Calculated properties

Compound, System, Functional, Remark, "Initial-state average ICOHP of the back bonds to Zr left unbroken, for surface O that gains 1 added H neighbors [eV]", "Back-bond strength as mean ICOHP after modification, intact O–Zr bonds of surface O bonded to 1 added H [eV]"
"hydroxylated (001)-oriented monoclinic ZrO2 with 7.5 bridging OH nm⁻², plus 0.9 adsorbed HCl nm⁻²", 1.07 nm² cell, r2SCAN+rVV10, from a provisional projection, -6.25, -3.36